3-hexyne adsorbed on Co(0001), with a full layer of H in fcc hollows, molecularly adsorbed at 1.19 per nm²
functional: vdW-DF2
remark: at best metastable, as a reacted form is lower in r2SCAN+rVV10
length of the shortest adsorbate-to-surface C-Co bond: 2.00 Å